Simulation summary

GaNiO6SiSn (R3, no. 146); r2SCAN (remark: doubtful: the cell and its end members may not have kept one structure); energy of mixing from NiGaSi2O6 and NiGaSn2O6 in the R3 structure 44.73 meV/atom